DFT results

crystal, space group, case, theory, remark, result
gas-phase reaction Rh(MeCp)(chd) → Rh(cyclo[CH2CHCHCHCHCH]) + MeCpH, -, "MeCpH: 1-methylcyclopentadiene, chd: 1,3-cyclohexadiene", ωB97M-V//PBE0-D3(BJ), this method missed its lab check on main-group barriers; the saddle lies below the separated products, activation enthalpy at 298 K (one step) 310.0 kJ mol⁻¹
"monoclinic (P21/c) HfO2 with La on 12.5% of the cation sites, Ce on 6.25% of the cation sites and compensating vacancies on 3.12% of the O sites", -, "stress-free, one quasi-random Hf26La4Ce2O62 cell", DFT (PBEsol), not checked against measurements; the polar phase is strongly distorted, ΔE vs. Pca2_1 26.6 meV per formula unit
"amorphous multicomponent oxide with In, Ga and Zn cations in a mole ratio of 2:1:2", -, interstitial H (charge 0; with a neutral H atom or a hole on O), HSE06 on r2SCAN geometries, not checked against measurements; a learned potential made the glass; such forms are almost never the stable ones; most sites ionize in HSE06, "rms width of the whole ESR spectrum from In, Ga and H hyperfine splittings (mean of 6 sites) 20.2 mT; square root of the second central moment of the full In, Ga and H EPR hyperfine pattern, minimum over 6 sites 16.8 mT; maximum standard deviation of the full EPR spectrum due to In, Ga and H hyperfine coupling among 6 sites 29.3 mT; site-to-site variability (1σ) of the overall EPR envelope width, taken as a standard deviation, from In, Ga and H hyperfine structure (6 sites) 4.6 mT"
WC, P-6m2, "free-standing 1.77 nm thick (10-10) film, 14 atomic layers, unlike faces with the top one C-terminated", r2SCAN meta-GGA, "magnetic here, unlike the bulk, perhaps spuriously; functionals differ widely on its moments; another spin state competes", maximum atomic magnetic moment 0.20 μ_B; minimum atomic magnetic moment m_min (negative when opposite to the largest moment) -0.04 μ_B; sum of local magnetic moments per 14-atom cell 0.18 μ_B
Cl-covered Si(110), -, "band of the antisymmetric Si-Cl stretch of Cl bonded to Si (2 modes per cell) at the reacting site after the step SiCl2(g) + Cl* → SiCl3* (at a surface Si atom), 1.3 nm² cell", DFT (PBEsol), the product may have lower forms, mean bond distance of the stretching bonds 2.043 Å
a-SiO₂ (4.1 OH/nm²), -, "reaction O-H* + BuCHCH2 → O-(BuCHCH2·H)* (BuCHCH2 = 1-hexene), cell footprint 1.45 nm², gas pressure set to 10 Pa", transition-state theory on ωB97M-V//r2SCAN+rVV10, "r2SCAN+rVV10 missed its lab check on sticking probabilities; a higher saddle may lie on the way; an unconfirmed saddle; an upper limit; from a constrained structure, not a true saddle; one patch of a glass that a learned potential made; the product can fall back, so it assumes a further step that takes 1 s; the slab has a lower form", "log10 of the net turnover frequency in s⁻¹ at 150 °C, neglecting competing reactions -12.0; log10 of the net turnover frequency in s⁻¹ at 250 °C, neglecting competing reactions -9.9; log10 of the net turnover frequency in s⁻¹ at 350 °C, neglecting competing reactions -8.4; log10 of the net turnover frequency in s⁻¹ at 450 °C, neglecting competing reactions -7.4"
rhombohedral Ni₃S₂, -, r2SCAN-relaxed structure, DFT (PBEsol), -, average Fermi velocity 3.69 ×10⁵ m/s
titanium adatom on free-standing single-layer 1T-PtSe₂, -, -, r2SCAN+rVV10, the carrier is lower when delocalised; the same atoms are lower as another defect; such values missed their lab check, (0/-1) thermodynamic transition level above the valence band edge 2.21 eV; (0/-1) thermodynamic transition level below the conduction band edge -0.64 eV; vacuum-referenced (0/-1) charge transition level -3.74 eV
"IrCl(CO)₂ + SiH₂Cl₂ → IrH(SiHCl₂)Cl(CO)₂ (gas phase, oxidative addition)", -, -, ωB97X-D3(BJ), -, "ΔrS(298 K, 1 bar) -171.5 J/(mol K); zero-point energy correction to the reaction enthalpy 3.4 kJ mol⁻¹"
gas-phase reaction ZnCl(StBu) → ZnCl(SH) + Me2C=CH2, -, -, r2SCAN-D4//PBE0-D3(BJ), not checked against measurements, enthalpy of activation at 298 K (one step) 187.0 kJ mol⁻¹
gas-phase reaction Pt(CO)3(SMe2) → Pt(CO)2(SMe2) + CO, -, -, CCSD(T)//PBE0-D3(BJ), not checked against measurements, bond dissociation enthalpy at 298 K 49.3 kJ mol⁻¹
TiCu2P, I41/amd, -, r2SCAN meta-GGA, -, a 3.500 Å; c-axis lattice parameter 33.180 Å
ZB ZnO containing 50% magnesium (cation basis), -, "no applied stress, one SQS realization with cell contents Zn₂₄Mg₂₄O₄₈", DFT-LDA, not checked against measurements, total energy difference with respect to the wurtzite phase 31.4 meV per formula unit
bare Cu(111), -, "(cyclopentadienyl)tris(dimethylamido)hafnium adsorbed on a full inhibitor layer of hexanethiol (bound by HexSH → C6H13S* + ½ H2; 6.1 per nm²), less one molecule per cell,, 1.48 nm² cell, gas at 10 Pa", transition-state theory on r2SCAN+rVV10, not checked against measurements; with estimated vibrations, "log10(θ) at adsorption-desorption equilibrium for the intact molecule, 250 °C, reactions ignored -10.3"
"bare NiSi(010), in the setting Pnma, whose b is the shortest axis", -, "O atom (bonded to N, and to Si of the surface) of intact adsorbed NO, coverage 0.89 per nm²", r2SCAN ΔSCF on r2SCAN+rVV10 geometries, "its lab check passed, but had no case like this; the thin slab distorts; the surface is metastable, as it has a lower form; at best metastable, as a reacted form is lower", "O 1s core-level binding energy (CLBE, Fermi-level reference, aligned to one measured peak) 531.06 eV"
gas-phase reaction Co(acac)3 + H2O → Co(OH)(acac)2 + Hacac, -, acac: acetylacetonato, transition-state theory on ωB97M(2)//ωB97M-V, not checked against measurements; the saddle lies below the separated products; a ground state's spin is unsure; the products need a change of spin; the barrier from the reactants' complex may be much higher, log10 of the effective first-order rate constant in s⁻¹ for 100 Pa of coreactant at 200 °C -10.2; log10 of the effective first-order rate constant in s⁻¹ for 100 Pa of coreactant at 300 °C -7.9; log10 of the effective first-order rate constant in s⁻¹ for 100 Pa of coreactant at 400 °C -6.3
a-HfO₂ (6.7 OH/nm²), -, "reaction O-H* + HfCp(NMe2)3 → O-Hf(C5H5)(NMe2)2* + HNMe2 (HfCp(NMe2)3 = (cyclopentadienyl)tris(dimethylamido)hafnium) at a full inhibitor layer of ethanol (bound by EtOH + OH* → C2H5O* + H2O; 5.9 per nm²), less one molecule per cell,, cell footprint 1.19 nm², gas pressure set to 10 Pa", transition-state theory on HSE06-D3(BJ)//r2SCAN+rVV10, not checked against measurements; one patch of a glass that a learned potential made; with estimated vibrations, "Arrhenius activation energy referenced to the adsorbed state at 250 °C 2.18 eV; log10 k_fwd (k_fwd in s⁻¹, adsorbed reactant) at 250 °C -12.9; log10 of the reactive sticking probability at 250 °C -25.2"
gas-phase reaction InH3 + HF → InH2F + H2, -, -, CCSD(T)//PBE0-D3(BJ), not checked against measurements; the barrier from the reactants' complex may be much higher, "Δ‡H (one step, 298 K, from separated reactants) 19.2 kJ mol⁻¹"
the gas-phase reaction Zr(OiPr)4 + H2O → Zr(OH)(OiPr)3 + iPrOH, -, -, r2SCAN-D4//PBE0-D3(BJ), not checked against measurements; a structure keeps a stray imaginary mode, enthalpy change of the reaction at 298 K 12.3 kJ mol⁻¹
decomposition of chemisorbed or physisorbed CH₂NH to surface-bound CHNH and H on Al/Co-terminated CoAl(110), -, -, harmonic transition-state theory on r2SCAN+rVV10//rev-vdW-DF2, the same calculation in rev-vdW-DF2 missed its lab check on barriers; the slab's lower magnetic state isn't used, "log10 k_fwd (s⁻¹) at 200 °C 13.0; log10 k_fwd (s⁻¹) at 300 °C 13.1; log10 k_fwd (s⁻¹) at 400 °C 13.1; lg(k_rev/s⁻¹) at 300 °C, site-normalised, unit coverages 7.5; log10 of the reaction probability per gas-surface collision at 300 °C 0.0"
Mo(110) (clean surface), -, "ordered monolayer of the phosphonic acid C18H39O3P (R-PO(OH)2 → RPO3H* + ½ H2, R = octadecyl), areal density 4.77 nm⁻², 1-molecule supercell", BEEF-vdW on rev-vdW-DF2 geometries, not checked against measurements, energy of reaction per attached molecule starting from the unfunctionalised substrate and the gas (negative if downhill) -3.53 eV; bare-substrate work function 4.79 eV
gaseous SeMe, -, name: methylselenium, ωB97X-D3(BJ), -, Se–C interatomic distance 1.932 Å
Me-amd adsorbed on Al/Ni-terminated NiAl(110) precovered with 4.3 CN per nm², -, "0.94 nm² cell, Me-amd: N,N'-dimethylacetamidinate", RPBE//rev-vdW-DF2, "the same calculation in rev-vdW-DF2 missed its lab check on clean surfaces; the layer rearranges into a higher form than its reference, and a lower one may exist; the search may have missed a lower arrangement of the layer", "ΔE_form with CH₄, NH₃ and H₂ gases as the energy reference 4.80 eV; change in adsorbate binding energy from the clean surface (positive = weakened, negative = strengthened) -0.26 eV"
CuAu-ordered AlGaAs₂, "P4̄m2, no. 115", "Ru substituting for Ga (Ru_Ga), chemically ordered alloy", DD-RSH-CAM, -, "ZPL (h⁺ capture at q = -1) 1.22 eV; relaxation energy for hole capture in charge state -1 0.19 eV; ⟨ħω⟩ (h⁺ capture, initial q = -1) 29 meV; lower bound on the Huang–Rhys factor S for hole capture in charge state -1 6.5; classical hole capture barrier from the configuration coordinate diagram (initial charge -1) 1.42 eV; emission maximum assuming radiative hole capture by a center of charge -1 1.03 eV"